PBE+D3 gives rubidium superoxide (space group No. 139) a B0 of 18 GPa.